Computed values

r2SCAN molecular dynamics predicts that the recoil ejection of W from the surface of initially adsorbate-free W(110) slab with H added at an areal density of 21.2 nm⁻² (kick along the outward normal to the W atom, which has 10 W-W and 4 W-H bonds to the surface and lies 1.21 Å below the highest atom, 0.85 nm² cell at 0 K, one trajectory after a recoil of 10.82 eV, the departing fragment being the kicked atoms with any ligands that hung on them, less any that have broken away) has a magnetization inside the outgoing fragment's atomic spheres at 16.19 fs of 0.00 Bohr magnetons, a magnetization inside the outgoing fragment's atomic spheres at 33.79 fs of 1.35 Bohr magnetons, a magnetization inside the outgoing fragment's atomic spheres at 51.39 fs of 2.53 Bohr magnetons, a magnetization inside the outgoing fragment's atomic spheres at 73.39 fs of 3.02 Bohr magnetons, a magnetization inside the outgoing fragment's atomic spheres at 99.79 fs of 3.01 Bohr magnetons and a magnetization inside the outgoing fragment's atomic spheres at 137.19 fs of 2.63 Bohr magnetons.
r2SCAN molecular dynamics gives the recoil ejection of HfCl2 from the surface of monoclinic HfO₂(-111), OH-terminated with 2.3 terminal and 2.3 bridging groups per nm², where Cl substitutes for OH at 3.1 per nm² (outward-normal kick to the whole HfCl₂ group incl. shared ligands, 5 Hf-O and 3 Cl-Hf bonds to the surface, Hf 1.83 Å below the highest atom, 1.31 nm² cell, 0 K, one trajectory, 18.42 eV recoil, departing fragment = kicked atoms plus ligands that stayed on them, minus any that broke away) a magnetization inside the outgoing fragment's atomic spheres at 152.8 fs of 0.00 Bohr magnetons, a magnetization inside the outgoing fragment's atomic spheres at 203.8 fs of 0.00 Bohr magnetons and a magnetization inside the outgoing fragment's atomic spheres at 268.3 fs of 0.00 Bohr magnetons.
r2SCAN molecular dynamics gives the recoil ejection of InCl from the surface of reconstructed OH-terminated amorphous InGaZnO₄ surface after OH-to-Cl exchange at 3.4 nm⁻² (outward normal recoil of the entire InCl group, E = 14.02 eV (4 In-O bonds to the substrate, In depth 1.89 Å from the topmost atom), 1.16 nm² lateral cell, 0 K, 1 trajectory, ejected fragment = kicked atoms + ligands carried along − any that split off) (remark: a learned potential made the glass) a magnetization inside the outgoing fragment's atomic spheres at 13.3 fs of 0.00 Bohr magnetons, a magnetization inside the outgoing fragment's atomic spheres at 25.3 fs of 0.00 Bohr magnetons, a magnetization inside the outgoing fragment's atomic spheres at 40.3 fs of 0.00 Bohr magnetons, a magnetization inside the outgoing fragment's atomic spheres at 55.3 fs of 0.00 Bohr magnetons, a magnetization inside the outgoing fragment's atomic spheres at 73.3 fs of 0.00 Bohr magnetons and a magnetization inside the outgoing fragment's atomic spheres at 95.8 fs of 0.33 Bohr magnetons.
r2SCAN molecular dynamics gives the recoil ejection of GeCl from the surface of Cl-Ge(100)(2×1) with one Ge-Cl bond on each dimer atom (kick 25° from the outward normal at a random open azimuth to the group GeCl as a whole, which has 3 Ge-Ge bonds to the surface and whose Ge lies 2.03 Å below the highest atom, 1.28 nm² cell at 0 K, one trajectory after a recoil of 6.356 eV, the departing fragment being the kicked atoms with any ligands that hung on them, less any that have broken away) a magnetization inside the outgoing fragment's atomic spheres at 198.44 fs of 0.00 Bohr magnetons, a magnetization inside the outgoing fragment's atomic spheres at 242.41 fs of 0.00 Bohr magnetons, a magnetization inside the outgoing fragment's atomic spheres at 304.89 fs of 0.00 Bohr magnetons and a magnetization inside the outgoing fragment's atomic spheres at 354.01 fs of 0.00 Bohr magnetons.
r2SCAN molecular dynamics predicts that the recoil ejection of F from the surface of low-cristobalite SiO₂(101) with 4.9 single silanol groups per nm², then 4.9 HF per nm² added (kick along the outward normal to the F atom, which has no covalent bonds to the surface and lies 1.97 Å below the highest atom, 1.63 nm² cell at 0 K, one trajectory after a recoil of 3.608 eV, the departing fragment being the kicked atoms with any ligands that hung on them, less any that have broken away) (remark: may be off, as the trajectory didn't conserve energy well) has a magnetization inside the outgoing fragment's atomic spheres at 98.86 fs of 0.00 Bohr magnetons, a magnetization inside the outgoing fragment's atomic spheres at 115.78 fs of 0.00 Bohr magnetons, a magnetization inside the outgoing fragment's atomic spheres at 133.27 fs of 0.00 Bohr magnetons, a magnetization inside the outgoing fragment's atomic spheres at 151.78 fs of 0.00 Bohr magnetons and a magnetization inside the outgoing fragment's atomic spheres at 172.07 fs of 0.00 Bohr magnetons.
r2SCAN molecular dynamics gives the recoil ejection of SiO2 from the surface of H-terminated Si₀.₅Ge₀.₅(100)-(2×1), one H per dimer atom, with added O at 1.6 nm⁻² (kick along the outward normal to the group SiO2 as a whole with ligands that it shared with its neighbours, which has 1 Si-Si, 1 Si-Ge and 2 O-Si bonds to the surface and whose Si lies 2.70 Å below the highest atom, 1.22 nm² cell at 0 K, one trajectory after a recoil of 13.35 eV, the departing fragment being the kicked atoms with any ligands that hung on them, less any that have broken away) a magnetization inside the outgoing fragment's atomic spheres at 8.24 fs of 0.00 Bohr magnetons, a magnetization inside the outgoing fragment's atomic spheres at 17.07 fs of 0.00 Bohr magnetons, a magnetization inside the outgoing fragment's atomic spheres at 28.91 fs of 0.00 Bohr magnetons, a magnetization inside the outgoing fragment's atomic spheres at 42.41 fs of 0.03 Bohr magnetons, a magnetization inside the outgoing fragment's atomic spheres at 58.91 fs of 0.01 Bohr magnetons and a magnetization inside the outgoing fragment's atomic spheres at 78.41 fs of 0.00 Bohr magnetons.
r2SCAN molecular dynamics predicts that the recoil ejection of AlF from the surface of fluorinated Al₂O₃(0001) (α phase) with bridging F at 15.3 per nm² (collective outward surface-normal recoil of 7.416 eV on AlF with its co-shared ligands, 3 Al-O, 2 Al-F and 1 F-Al substrate bonds, Al 0.84 Å below the highest atom, 1.37 nm² cell, 0 K, one trajectory, ejecta = kicked atoms and ligands that came along, less those that separated) (remark: may be off, as the trajectory didn't conserve energy well) has a magnetization inside the outgoing fragment's atomic spheres at 154.67 fs of 0.00 Bohr magnetons.